Mn4NiGa5 (space group P4/mmm) by DFT (PBEsol) → E_f -0.21 eV/atom
Nb5Au3 (space group P4/mmm) by HSE06 hybrid DFT → E_f -0.12 eV/atom
CaInAlSe4 (space group I-4) by r2SCAN meta-GGA → E_f -1.23 eV/atom
ZnNi5 (space group Cmmm) by DFT (PBEsol) → E_f -0.09 eV/atom